gas-phase reaction ScCp3 → ScCp2 + Cp; r2SCAN-D4//PBE0-D3(BJ) (remark: not checked against measurements); ΔH_rxn at 298 K 291.2 kJ/mol
α-quartz SiO2(0001) with 9.7 F per nm², etch step (*O)2SiF2 + ClF3(g) → (*O)SiF3 + *OClF2 (ClF3 breaking the Si-O back bond), 1.44 nm² cell; r2SCAN+rVV10; r(Si-F) at the TS, bond formed 1.69 angstrom; r(O-Cl) at the TS, bond formed 2.16 angstrom; r(F-Cl) at the TS, bond broken 2.30 angstrom; r(Si-O) at the TS, bond broken 1.80 angstrom; lower bound on ν‡, the imaginary frequency at the saddle point 58 cm⁻¹
aqueous conversion of [CoCl4(OH)]²⁻ (trigonal bipyramidal, quintet) to [CoCl4(OH)(H2O)]²⁻ (octahedral, quintet), balanced by liquid water; LC-ωPBE-D3(BJ)/SMD//B3LYP-D4 with no outer waters (remark: not checked against measurements); standard Gibbs energy change at 25 °C 29.9 kJ/mol
gallium dangling bond back-bonded to three nitrogen atoms near the interface of Al₂O₃ with the (0001) surface of Al₀.₂₅Ga₀.₇₅N, 0.9 Å into the Al0.25Ga0.75N from interface 1, the Ga face, (0001), of Al0.25Ga0.75N against Al2O3, total charge 0, reaction: Ga• + HF → Ga-F + H; HSE06 (remark: one path at one site in one model; the released atom ends up bonded, not free; not checked against measurements); energy of the transition state with respect to the neutral dangling bond plus free HF 1.35 eV; final-state energy, E_FS, with the bare neutral dangling bond and HF in the gas phase as the energy zero 0.75 eV; reaction energy ΔE_r with non-interacting reactants and non-interacting products 0.49 eV